DFT results

optPBE-vdW run on InAl3P3Sb in R3m finished: hole mass (harmonic mean over directions) = 0.272 m_e
N12 run on ordered HgAl₂.₅In₁.₅Sb₄Te in Pm finished: hole mass (harmonic mean over directions) = 0.081 m_e, energy of mixing from HgIn4Sb4Te and HgAl4Sb4Te in the R3m structure = 7.699 meV/atom
r2SCAN meta-GGA run on MgPbSSe in P2/m finished: hole mass (harmonic mean over directions) = 0.312 m_e, shear modulus (Hill average) = 33.76 GPa, Young's modulus (Hill average) = 85.90 GPa, Poisson's ratio (Hill average) = 0.272, longitudinal speed of sound in a polycrystal = 4.220 km/s, transverse speed of sound in a polycrystal = 2.361 km/s
DFT (PBEsol) run on Ag₂BeSiTe₄ in I-4 finished: hole mass (harmonic mean over directions) = 0.205 m_e, shear modulus (Hill average) = 20.96 GPa, Young's modulus (Hill average) = 55.63 GPa, elastic constant C11 = 74.58 GPa, elastic constant C12 = 44.66 GPa, elastic constant C13 = 44.76 GPa
r2SCAN meta-GGA run on GeN₂Sr in P2₁/c (remark: doubtful) finished: hole mass (harmonic mean over directions) = 1.933 m_e
DFT (PBEsol) run on ordered Cd₀.₈Hg₀.₂S₀.₆Se₀.₄ in R3m (remark: doubtful: the gap is so narrow that the bands may be inverted) finished: hole mass (harmonic mean over directions) = 0.124 m_e
optB88-vdW run on MoO₁₁Ta₂W in R3m (remark: doubtful) finished: hole mass (harmonic mean over directions) = 2.029 m_e
r2SCAN meta-GGA run on GaAl4P2As3 in Imm2 finished: hole mass (harmonic mean over directions) = 0.307 m_e